First-principles data

* N diffusion along the coincidence interface of Cu(111) with N-terminated WC-type TaN(0001), matched at 4:3 surface cells, rotated by 30°, TaN strained by -0.6% and -0.6%: r2SCAN (remark: this method missed its lab check; an idealized interface) interstitial N migration energy along [1̄01] 1.13 eV, interstitial N migration energy along [12̄1] 1.13 eV
* N diffusion along the Σ7 (321)[-111] symmetric tilt grain boundary in bcc Ta: RPBE (remark: the same calculation in r2SCAN missed its lab check) interstitial N migration energy along [1̄11] 1.26 eV, interstitial N migration energy along [14̄5] 1.95 eV
* N diffusion along the coincidence interface of Mo(110) with Ru(0001), matched at 15:16 surface cells, rotated by 24.7°, Ru strained by 3% and 0.9%: r2SCAN (remark: this method missed its lab check; an idealized interface) interstitial N migration energy along [1̄11] 1.32 eV, interstitial N migration energy along [11̄2] 1.32 eV
* N diffusion along the Σ5(310)[001] symmetric tilt GB in bcc W: r2SCAN (remark: this method missed its lab check) interstitial N migration energy along [001] 1.16 eV, interstitial N migration energy along [13̄0] 1.42 eV
* N diffusion along the fcc Cu Σ3[11̄0](111) STGB: PBEsol (remark: the same calculation in r2SCAN missed its lab check) interstitial N migration energy along [11̄0] 1.10 eV, interstitial N migration energy along [112̄] 1.10 eV